Li3AuO2 (space group Fmmm) by DFT (r2SCAN) -> quadrupole resonance frequency of ⁷Li 0.309 MHz, quadrupole coupling of ⁷Li 0.613 MHz
Li2UMo2O10 (space group #2) by DFT (r2SCAN) -> quadrupole resonance frequency of ⁷Li 0.023 MHz, quadrupole coupling of ⁷Li 0.043 MHz